compound; symmetry; case; theory; remark; valence band maximum below the vacuum level [eV]
Cs3Nb2Cl9; P63/mmc; (0001) surface, ending in Cs over 3 Cl, from the bulk band edges; r2SCAN+rVV10; -; 4.2
CrCs2H4F10(011) slab; P2_1/c, #14; terminated by HF (out of HF2) over F (out of HF2) and CsH2F, from the bulk band edges; r2SCAN+U; -; 7.9
WAl2O6(110) slab; P4_2/mnm, #136; terminated by O (out of 3 O) over 2 O (out of 3 O) and Al4W2O6, from the bulk band edges; HSE06; -; 8.8
ordered CdTe0.75Se0.25(010) slab; Pmm2, #25; terminated by CdTe over CdTe and CdSe, from the bulk band edges; HSE06; -; 5.7
ordered GaSb0.75As0.25(100) slab; P-43m, #215; terminated by half a layer of Sb over 2 Ga, from the bulk band edges; HSE06; -; 4.9
NiY2BaO5(011) slab; Immm, #71; terminated by half a layer of Ba over O, from the bulk band edges; r2SCAN+U; -; 3.0
BeNaAs(10-10) slab; P6_3/mmc, #194; terminated by Be (out of BeAs) over As (out of BeAs) and 2 Na, from the bulk band edges; HSE06; -; 3.5
Rb3BAs2(001) slab; C2/c, #15; terminated by Rb over As, from the bulk band edges; HSE06; -; 2.5
BaSnS2; P21/c; (001) surface, ending in S over Sn, from the bulk band edges; r2SCAN+rVV10; -; 4.5
Sm2BaS4(001) slab; Pnma, #62; terminated by S over S and Ba, from the bulk band edges; HSE06; 4f levels left out; 6.4
C6H6CuN8O4(001) slab; P2_1/c, #14; terminated by N (out of ON2) over N, CH, ON (out of ON2) and N, from the bulk band edges; r2SCAN+rVV10; -; 7.1
AgSrP(10-12) slab; P6_3/mmc, #194; terminated by AgP over 2 Sr, from the bulk band edges; HSE06; -; 3.1